When a neutral Pd vacancy (site 3 of 3) in Ba2SrPd4Sn3 [P-4m2] (30-atom cell) is calculated with HSE06, the near-Fermi-level density of states (DOS, window half-width ≈ 0.4 eV) is 0.531 states/eV per atom.
When a neutral Ta vacancy (8-fold site) in Ta5Si3N [P63/mcm] (36-atom cell) is calculated with r²SCAN, the near-Fermi-level density of states (DOS, window half-width ≈ 0.4 eV) is 0.372 states/eV per atom.
When MnNi2 [I41/amd] is calculated with HSEsol, the near-Fermi-level density of states (DOS, window half-width ≈ 0.4 eV) is 0.360 states/eV per atom, the degree of spin polarisation around E_F is -49.44 % and the maximum spin magnetic moment on a single atom is 3.832 μ_B.
We ran PBEsol on Co substituting for Ni (next to 6 Pt and 3 Y) in YPtNi [P31m] (1 in 9) and found that its near-Fermi-level density of states (DOS, window half-width ≈ 0.4 eV) is 0.800 states/eV per atom, its degree of spin polarisation around E_F is -5.60 %, its total magnetization of the cell is 0.265 μ_B and its maximum spin magnetic moment on a single atom is 0.365 μ_B.